DFT results

monoclinic Ni<sub>2</sub>Ge<sub>3</sub>O<sub>12</sub>C<sub>2</sub> (No. 12) by HSE06 hybrid DFT => mean altermagnetic spin-splitting energy calculated with the HSE06 hybrid functional 0.068 eV
(11-1) monoclinic ReHfPb<sub>2</sub>O<sub>6</sub> surface (No. 12) by r2SCAN meta-GGA => surface energy γ 1.0 J m-2
tetragonal Al<sub>7</sub>NiCu<sub>6</sub>Te<sub>14</sub> (No. 115) by r2SCAN meta-GGA => formation enthalpy -0.4 eV per atom
orthorhombic Yb<sub>2</sub>La<sub>2</sub>Te<sub>5</sub> (No. 26) by r²SCAN+rVV10 => formation enthalpy -1.9 eV per atom